Compound	Symmetry	Method	Optical absorption per unit volume of a small spherical particle in water between 400 and 700 nm [μm²/μm³]	Optical absorption per unit volume of a small spherical particle in water between 700 and 1350 nm [μm²/μm³]
alpha-yttrium trialuminide	-	r2SCAN meta-GGA	9.5	4.3
rhombohedral La4Ag3In	R-3m	r2SCAN meta-GGA	23	6.7
orthorhombic Ba2Pd5Sb4	Fmmm	r2SCAN+rVV10	21	7.9
orthorhombic Sc5HfRh6	Cmmm	r2SCAN meta-GGA	21	6.6
tetragonal Au2RhIn	P4/mmm	r2SCAN meta-GGA	14	5.7
tetragonal Sc2MgAl	P4/mmm	r2SCAN meta-GGA	18	4.2
YPt4Zn	F-43m	r2SCAN meta-GGA	13	5.3
monoclinic CuZn5Ga	C2/c	r2SCAN meta-GGA	7.0	2.7
cubic La4Pd12Al	Im-3m	r2SCAN meta-GGA	12	5.9
tetragonal Nb2Ni2Pt	P4/mbm	r2SCAN meta-GGA	7.7	4.4
tetragonal LaRhAuGa2	P4/nmm	r2SCAN meta-GGA	24	5.8
orthorhombic Sc3Rh2Ge3	Cmcm	r2SCAN meta-GGA	14	5.3
hexagonal LaNiP	P63/mmc	r2SCAN meta-GGA	16	7.1
Y2Au3Zn	Fmmm	r2SCAN meta-GGA	33	5.0
cubic CsTe2O6	Fd-3m	r2SCAN meta-GGA	8.0	29
monoclinic Zr8O2N3	C2/m	r2SCAN meta-GGA	17	6.2
orthorhombic Sr3Ga3Si2	Cmcm	r2SCAN meta-GGA	14	6.1
tetragonal Sc5GaS4	I4/m	r2SCAN meta-GGA	25	9.5
BaMg5Sn2	Immm	r2SCAN meta-GGA	11	3.4
tetragonal SrMn2C2	I4/mmm	r2SCAN meta-GGA	18	9.2
Nb2RhAu	P4/mmm	r2SCAN meta-GGA	13	3.7
Ti4InPN2	P-6m2	r2SCAN meta-GGA	14	5.1
orthorhombic V3ZnN	Cmcm	r2SCAN meta-GGA	12	4.2
La4YCu5	P4/mmm	r2SCAN meta-GGA	22	7.6
tetragonal Sr2Au3Ga4Al	P-4m2	r2SCAN meta-GGA	22	6.0
tetragonal Np2Be4AlSi3	P-4m2	r2SCAN meta-GGA	12	5.3
Y4AsP3	Cmmm	r2SCAN meta-GGA	12	4.0
orthorhombic InGa5	Immm	r2SCAN meta-GGA	4.6	1.5
monoclinic BaAl2	C2/m	r2SCAN meta-GGA	13	5.6
hexagonal SrIr3B2	P6/mmm	r2SCAN meta-GGA	13	7.0
tetragonal Fe3Pd2	P4/mmm	r2SCAN meta-GGA	15	4.7
rhombohedral KCu4Sb2	R-3m	r2SCAN meta-GGA	15	9.1